## Pm-3m FeCo(110)/Pnma GdScO₃(001) contact
r2SCAN+rVV10 with HSE06 band edges results
remark: this method failed a lab check: a barrier's change between two metals on one substrate; 4f levels left out
n-type SBH: 3.17 eV
p-type SBH: 3.12 eV

## P6₃mc AlN(11-20)/Pnnm FeAs₂(010), coincidence cell 3
r2SCAN+rVV10 results
ideal work of separation: 1.30 J/m²
shortest distance across the interface: 1.88 angstrom
interface dipole: -0.950 eV

## Fm-3m CaF₂(111)/C2/c LuNbO₄(010)
r2SCAN+rVV10 results
ideal work of separation: 1.08 J/m²
shortest distance across the interface: 2.19 angstrom
interface dipole: -0.945 eV

## Fm-3m Li₂O(111)/Pnma SrZnO₂(100), coincidence cell 2
r2SCAN+rVV10 results
ideal work of separation: 1.21 J/m²
shortest distance across the interface: 1.85 angstrom
interface dipole: -0.225 eV

## I4/mmm Rb₂HgO₂(001)/Fd-3m CoAl₂O₄(100) heterointerface
r2SCAN+rVV10 with HSE06 band edges results
valence band lineup (Rb₂HgO₂ measured from CoAl₂O₄): -0.297 eV
conduction band lineup (Rb₂HgO₂ measured from CoAl₂O₄): -1.99 eV

## (10-10) Ru₇Co surface [P-6m2, No. 187]
r2SCAN results
surface energy σ: 2.96 J/m²

## I4/mmm In(110) on P-3m1 SrMg2Bi2(10-11)
r2SCAN+rVV10 results
remark: this method failed a lab check: work of separation
ideal work of separation: 0.606 J/m²

## HfGa₁₀La₁₀Sr₂SiO₃₆ [P3, No. 143]
HSE06 results
theoretical band gap in the presence of spin-orbit coupling: 5.53 eV

## (100) Tl₂Ge₂O₇ surface [P2₁/c, No. 14]
r2SCAN results
surface energy σ: 0.71 J/m²

## Fm-3m BaS(100)/R-3m CsICl₂(12-32)
r2SCAN+rVV10 results
ideal work of separation: 0.204 J/m²
shortest distance across the interface: 3.22 angstrom
interface dipole: 0.357 eV

## junction between PbSnO₃ and SrSnO₃, coherently strained to (001)-oriented Ba₀.₅Pb₀.₅Hf₀.₇₅Ti₀.₂₅O₃
a dielectric-dependent hybrid + spin-orbit coupling results
valence band lineup (PbSnO₃ measured from SrSnO₃): 1.06 eV
theoretical Eg(PbSnO₃): 3.05 eV
theoretical Eg(SrSnO₃): 4.06 eV

## Fm-3m NiSi₂(110)/P-1 In₄Sn₃O₁₂(100)
r2SCAN+rVV10 results
shortest distance across the interface: 1.67 angstrom
interface dipole: 0.00531 eV

## Fm-3m LaMg3(111) on R-3c AlF3(0001)
r2SCAN+rVV10 results
shortest distance across the interface: 1.96 angstrom
interface dipole: -2.46 eV

## Fm-3m NaCl(100)/Pnma Sb₂Se₃(100) heterointerface
r2SCAN+rVV10 with HSE06 band edges results
valence band lineup (NaCl measured from Sb₂Se₃): -2.22 eV
conduction band lineup (NaCl measured from Sb₂Se₃): 3.13 eV

## Cd₂TeF₂ [P-3m1, No. 164]
HSE06 results
theoretical min. direct gap: 1.07 eV
theoretical band gap in the presence of spin-orbit coupling: 0.68 eV

## Fm-3m SrTe(100)/I4/mmm Ca₄Sb₂O(001) heterointerface
r2SCAN+rVV10 with HSE06 band edges results
valence band lineup (SrTe measured from Ca₄Sb₂O): -0.747 eV
conduction band lineup (SrTe measured from Ca₄Sb₂O): 0.0864 eV